According to r²SCAN+U, MnCrO2(OH)2 [Pc] has a volume of 9 Å³/atom.

According to r2SCAN, ThIr2Ge2 [P4/nmm] has a volume of 18 Å³/atom.